Formula	Theory	Remark	Result
hexagonal TaB2(10-12) grown on tetragonal Bi2O2Se(101)	r2SCAN+rVV10	this method failed a lab check: work of separation	W_sep 2.50 J m-2
wolframite NiWO4(010) grown on antifluorite Na2Te(111)	r2SCAN+rVV10 with HSE06 band edges	-	valence-band offset (film minus the substrate) -1.86 eV; conduction-band offset (film minus the substrate) -0.69 eV
Sc5Si3 contact on GaAs(001)	r2SCAN with HSE06 band edges	this method failed its lab check	n-SBH 0.51 eV; p-SBH 0.72 eV
cubic Rb2O(111) grown on trigonal GeO2(10-10)	r2SCAN+rVV10 with HSE06 band edges	-	valence-band offset (film minus the substrate) 2.49 eV; conduction-band offset (film minus the substrate) -0.19 eV
interface between crystalline NiRh and amorphous ZrO2, with 4.5 O/nm² at the interface	r²SCAN	a learned potential made the glass	Φ_m of the separated electrode 5.841 eV; rigid work of separation 1.568 J m-2
AlB2-type YSi2(10-10) grown on cubic ScF3(100)	r2SCAN+rVV10	-	minimum atom–atom distance between film and substrate 2.46 Å; interface dipole potential step ΔV -0.90 eV
CaSi contact on AlN(000-1)	r²SCAN	-	energy per unit interface area 1.62 J m-2
amorphous Ga0.8Hf0.2O1.6/WSe2 monolayer stack	dielectric-dependent PBE0	a learned potential made the glass; this method failed its lab check	calculated E_g of the dielectric 5.075 eV
Fm-3m RbH(100) on Pnma GeS(100)	r2SCAN+rVV10 with HSE06 band edges	-	valence-band offset (film minus the substrate) -0.62 eV; conduction-band offset (film minus the substrate) 1.59 eV
perovskite CaSnO3(001) grown on tetragonal InGaP2(100) [zincblende (110)]	r2SCAN+rVV10 with HSE06 band edges	-	valence-band offset (film minus the substrate) -2.56 eV; conduction-band offset (film minus the substrate) -0.13 eV
I4/mcm Ta2Ni(110) on Pm-3m Ti3AlC(100)	r2SCAN+rVV10	-	W_sep 4.72 J m-2; minimum atom–atom distance between film and substrate 2.18 Å; contact potential V_c -0.42 eV
PdPb2 contact on AlGaAs2(001)	r²SCAN	-	energy per unit interface area 0.72 J m-2